Computed values

HSE06@PBE predicts that a 2D slab of WSeTe (space group P-3m1, no. 164) (2 layers thick) has a calculated band-gap energy of 1.4 eV. LDA gives In6P3BiSb2 (space group Cm, no. 8) a calculated band-gap energy of 0.0 eV.